DFT results

Mo6AgC (space group Amm2); r2SCAN; total magnetic moment per atom: 0.00 μB/atom
MgCoPdO3 (space group P21/m); r²SCAN+U; formation energy from the elements: -1.59 eV atom⁻¹
Na2Bi3Sc2TiOs3O18 (space group P3); HSE06; calculated density: 7.62 g/cm^3
NiSnSb2S6 (space group P21); r²SCAN+rVV10; volume: 21.5 A^3/atom